With HSE06, we obtain for trigonal BaTa2O6 (No. 162) a calculated band gap Eg of 5.92 eV. When BaTa2O6 (orthorhombic) is measured, the band gap is 4.1 eV.
With evGW@r²SCAN, we obtain for monoclinic AgHg2GaSe3S (No. 8) a calculated band gap Eg of 0.48 eV.
Calculations on tetragonal Cs2SrZnI2Br4 (No. 139) with HSE06 yield a calculated band gap Eg of 3.54 eV.
With M06-SX, we obtain for rhombohedral Li2CdZnSb2 (No. 160) a calculated band gap Eg of 1.11 eV.